Co3Fe3Si2 (#160) by DFT-r2SCAN (remark: doubtful) -> density of states within about 0.2 eV of the Fermi level 0.182 states/eV per atom, spin polarisation near the Fermi level 94.32 %
Co3PdTe4 (P2/m), -3.6% biaxial strain in the (100) plane by DFT (LDA) (remark: doubtful) -> density of states within about 0.2 eV of the Fermi level 0.961 states/eV per atom
AgAl (#12), (100) biaxial strain, ε∥ = +1%, ε⊥ = 0 by DFT-PBEsol -> density of states within about 0.2 eV of the Fermi level 0.377 states/eV per atom, mean Fermi velocity 9.409 10⁵ m/s
Al2RuMo5 (#115) by SCAN (remark: doubtful) -> density of states within about 0.2 eV of the Fermi level 0.553 states/eV per atom
ZrPt2Se6 (P-3m1), +2% uniaxial strain along [1-100], other dimensions held by DFT (LDA) -> density of states within about 0.2 eV of the Fermi level 0.160 states/eV per atom
WHfN (#157), (11-20)-plane biaxial strain: +0.8% by DFT-r2SCAN -> density of states within about 0.2 eV of the Fermi level 0.278 states/eV per atom, energy relative to the unstrained cell 2.788 meV/atom, mean in-plane stress, positive in tension 4.163 GPa
AuPdSn2 (P-3m1), on the lattice of AuInSn2 by LAK -> density of states within about 0.2 eV of the Fermi level 0.424 states/eV per atom, mean Fermi velocity 8.662 10⁵ m/s
CSi7 (Cm), +1.5% biaxial strain in the (001) plane by DFT-PBEsol -> density of states within about 0.2 eV of the Fermi level 0.076 states/eV per atom, energy relative to the unstrained cell 4.941 meV/atom, mean in-plane stress, positive in tension 2.980 GPa
PbSi4C4Sn (#44) by DFT-PBE -> density of states within about 0.2 eV of the Fermi level 0.171 states/eV per atom
NbTiB2 (#123) by DFT-PBE -> density of states within about 0.2 eV of the Fermi level 0.358 states/eV per atom, mean Fermi velocity 6.660 10⁵ m/s, shear modulus (Hill average) 124.0 GPa, Young's modulus (Hill average) 309.5 GPa, elastic constant C11 359.3 GPa, elastic constant C12 180.6 GPa
TaWS2Se2 (#187) by LDA (VWN) -> density of states within about 0.2 eV of the Fermi level 0.461 states/eV per atom
NbZrHfS6 (#156), [1-100]–[11-20] shear strain: +3.6% by DFT (LDA) -> density of states within about 0.2 eV of the Fermi level 0.292 states/eV per atom
ZnGeSi2P4 (I-4) by DFT-PBEsol -> density of states within about 0.2 eV of the Fermi level 0.253 states/eV per atom
Al5Ga2 (#12) by DFT-PBEsol -> density of states within about 0.2 eV of the Fermi level 0.378 states/eV per atom
VMn2SbTe5, 2D sheet by DFT-PBEsol -> density of states within about 0.2 eV of the Fermi level 0.642 states/eV per atom, spin polarisation near the Fermi level 55.11 %, largest spin moment on one atom 4.047 μB
PbGe2C (#160) by AM05 -> density of states within about 0.2 eV of the Fermi level 0.115 states/eV per atom